formula	system	method	remark	result
diffusion of the pair of substitutional S and a vacancy on Si sites along the coincidence interface of Si-terminated CoSi2(111) with Ta-terminated WC-type TaN(0001)	7:12 heterointerface supercell, azimuthal angle 10.9°, misfit strain of -2.2% and -2.2% accommodated in TaN	DFT (PBEsol)	the same calculation in r2SCAN missed its lab check; an idealized interface	migration barrier Em, [-101] direction 2.95 eV; migration barrier Em, [1-21] direction 2.95 eV; excess migration barrier over bulk for the easiest direction 1.08 eV; migration barrier in the easiest direction minus the bulk's, plus the segregation energy -0.85 eV
elementary step CH3NH2* → CH2NH2* + H* at the Al/Ru-terminated (110) surface of RuAl	-	harmonic transition-state theory on RPBE//rev-vdW-DF2	-	base-10 logarithm of the forward reaction rate constant in s⁻¹ at 200 °C 4.3; base-10 logarithm of the forward reaction rate constant in s⁻¹ at 300 °C 5.7; base-10 logarithm of the forward reaction rate constant in s⁻¹ at 400 °C 6.7; base-10 logarithm of the per-site reverse rate constant in s⁻¹ at 300 °C and unit coverages 5.7; log10 of the reaction probability per incident gas molecule at 300 °C -6.1
adsorbed atomic H on the Al-terminated (001) surface of θ-phase CuAl2 with a preadsorbed I coverage of 6.8 nm⁻²	1.46 nm² surface supercell	rev-vdW-DF2	the surface itself rearranges	minimum adsorbate–surface H–Al distance 1.81 Å
rhenium cluster containing 2 atoms, supported on aluminum(111)	lowest-energy flat-lying configuration	r²SCAN+rVV10	-	shortest Re-Re internuclear distance in the cluster 2.35 Å; shortest interatomic distance to Al in the surface 2.43 Å; μ_spin(cluster), Hirshfeld 1.8 μ_B; adhesion energy from a single-point free-cluster reference at the supported geometry (positive if bound) 7.72 eV
amorphous In-Zn oxide (In:Zn = 1:5)	O atom (bonded to 4 Zn; 2.65 Å from the defect) at an O vacancy holding two H (charge 0; as two H on metals; the missing O was bonded to 4 Zn; nearest metals Zn at 1.9 Å, Zn at 1.9 Å, Zn at 2.3 Å, Zn at 2.4 Å and Zn at 3.1 Å)	HSE06 on r²SCAN geometries	such values missed their lab check; a learned potential made the glass	¹⁷O quadrupolar coupling constant C_Q 2.03 MHz
amorphous indium-gallium oxide (3:1 In:Ga)	In atom (bonded to 6 O; 3.60 Å from the defect) at an O vacancy (charge +2; the missing O was bonded to 2 In and 2 Ga; nearest metals Ga at 2.2 Å, Ga at 2.3 Å, In at 2.3 Å, In at 2.4 Å and Ga at 3.6 Å)	LAK on r²SCAN geometries	such values missed their lab check, which had only other elements; a learned potential made the glass	QCC C_Q for In-115 102 MHz
an O vacancy near the interface of SiO2 on Si3N4 (model 2)	1.3 Å into the amorphous SiO2 from interface 1, at a site bonded to 2 Si	HSE06 hybrid DFT	one site in one model; includes a wider rearrangement of the stack; this method missed its lab check	defect effective U parameter centered on charge state -1 0.48 eV
amorphous Ga-Zn oxide (Ga:Zn = 5:1)	metal with a share of the trapped electrons at interstitial H (charge -1; with two electrons trapped on metals)	LAK on r²SCAN geometries	such values missed their lab check; a learned potential made the glass; some sites may ionize in a larger cell; some sites aren't minima in HSE06; most sites include a lasting rearrangement of the glass	site-averaged magnitude of the ⁷¹Ga NMR quadrupolar coupling C_Q (57 such Ga sites) 28.4 MHz; min abs(C_Q) of ⁷¹Ga for 57 sites with Ga as that atom 16.2 MHz; ⁷¹Ga nuclear quadrupole coupling constant C_Q (largest absolute value, 57 sites with Ga in that position) 42.7 MHz; standard deviation (1σ) of the magnitude of the ⁷¹Ga quadrupolar coupling constant C_Q over 57 sites where that atom is Ga 5.8 MHz; mean ⁷¹Ga NQCC magnitude C_Q, averaged over the 49 sites bonded to 3 O 28.3 MHz; mean ⁷¹Ga NQCC magnitude C_Q, averaged over the 8 sites bonded to 4 O 28.9 MHz
N on O's site near the interface of amorphous SiO2 on amorphous InGaZnO4	6.3 Å into the amorphous InGaZnO4 from interface 2	HISS	one site in one model; the glass itself may hold the carrier; includes a wider rearrangement of the stack; the same calculation in HSE06 missed its lab check	(+2/-1) charge transition level above the VBM of amorphous InGaZnO4 2.83 eV
pristine tantalum (110) substrate	surface Ta atom (bonded to H and 10 Ta, and to P of the adsorbate; 0.1 Å above the adsorbate-free surface's top heavy atom; Ta-Ta 2.86 to 3.31 Å, Ta-adsorbate P 2.61 Å) beside reacted PH3 (split into P (on Ta) and 3 × H (on Ta)), adsorption density 0.81 nm⁻²	r²SCAN+rVV10	other products may be lower	interatomic distance between bonded Ta and H atoms 2.06 Å
decomposition of SiH2Cl2* to SiHCl2* + H* over silicon-terminated CoSi2(111) with preadsorbed chlorine (9.0 atoms/nm²)	1.12 nm² surface supercell	RPBE//rev-vdW-DF2	the surface itself rearranges; the layer rearranges into a higher form than its reference, and a lower one may exist; may include a further rebuilding of the surface; a lower path may have been missed; the reactant is unbound in this method, so this means little	barrier height from the adsorbed reactant to the transition state 3.36 eV
thermal ALD of Co on Co(0001) from Co[CH3C(NCH3)2]2, then B2H6	doses: 10 Pa for 2 s then 100 Pa for 10 s, with 5 s purges, Me-amd: N,N'-dimethylacetamidinate	a mean-field microkinetic model on optB88-vdW//rev-vdW-DF2 (worse than guessing on published processes)	this model missed its lab check; the model has no sink for the precursor's carbon, so any that stays limits growth; saturation is unsure, as dense layers rebuild the surface; no growth of Co, with solid B favoured; that may be false, as this functional puts deposition too far uphill	net per-cycle Co growth at 200 °C 0.00 atoms/nm²; net per-cycle Co growth at 300 °C 0.00 atoms/nm²; net per-cycle Co growth at 400 °C 0.00 atoms/nm²